When the (201) surface plane of TiV2O4 (Cmmm) is calculated with r2SCAN+rVV10, the semilocal ionisation energy is 3.17 eV and the semilocal electron affinity is 2.74 eV.
We ran r2SCAN+rVV10 on the (100) surface plane of Cs2HgGeTe4 (I-42m) and found that its semilocal ionisation energy is 5.12 eV and its semilocal electron affinity is 4.53 eV.
We ran r2SCAN+rVV10 on the (101) surface plane of CuMnGaS3 (C222_1) (against: InP) and found that its semilocal ionisation energy is 5.64 eV and its semilocal electron affinity is 3.94 eV.
When the (100) surface plane of Cd2GeO4 (Pnma) (atoms: as cut) is calculated with r2SCAN+rVV10, the semilocal ionisation energy is 6.03 eV and the semilocal electron affinity is 4.14 eV.
When the (11-20) surface of ilmenite-type MgSnO3 (R-3) is calculated with r2SCAN+rVV10, the semilocal ionisation energy is 8.27 eV and the semilocal electron affinity is 4.73 eV.
We ran r2SCAN on the (010) surface of orthorhombic BeSiN2 (Pna21) (atoms: as cut) and found that its semilocal ionisation energy is 6.45 eV and its semilocal electron affinity is 0.65 eV.
We ran r2SCAN+rVV10 on the (100) surface of TlBiO3 (Pna21) (remark: about 0.6 eV less on a face of like energy) and found that its semilocal ionisation energy is 6.30 eV and its semilocal electron affinity is 4.63 eV.
We ran r2SCAN+rVV10 on the (010) surface of InSbO4 (Cmmm) and found that its semilocal ionisation energy is 7.96 eV and its semilocal electron affinity is 6.30 eV.
We ran r2SCAN+U on the (0001) surface plane of CaNiTeO6 (P312) (against: GaAs) and found that its semilocal ionisation energy is 5.05 eV and its semilocal electron affinity is 3.13 eV.
We ran r2SCAN+rVV10 on the (110) surface plane of ordered Hg0.5Cd0.25Zn0.25S (I-4) and found that its semilocal ionisation energy is 6.03 eV and its semilocal electron affinity is 5.19 eV.
When the (01-12) surface of ZnMnO3 (R-3) (against: CdTe) is calculated with r2SCAN+rVV10, the semilocal ionisation energy is 6.46 eV and the semilocal electron affinity is 4.37 eV.
When the (100) surface of GaSiO3 (C2/c) is calculated with r2SCAN, the semilocal ionisation energy is 5.57 eV and the semilocal electron affinity is 2.04 eV.